Calculated properties

We ran r2SCAN meta-GGA on orthorhombic CrFe$_{2}$Rh$_{3}$ [Cmmm] and found that its average atomic basin volume of chromium from Bader analysis is 10.4 Å3, its average atomic basin volume of iron from Bader analysis is 10.3 Å3 and its average atomic basin volume of rhodium from Bader analysis is 16.9 Å3.
When triclinic C$_{18}$H$_{10}$F$_{4}$ [P$\bar{1}$] is calculated with r2SCAN+rVV10, the average atomic basin volume of carbon from Bader analysis is 10.1 Å3, the average atomic basin volume of hydrogen from Bader analysis is 6.2 Å3 and the average atomic basin volume of fluorine from Bader analysis is 15.6 Å3.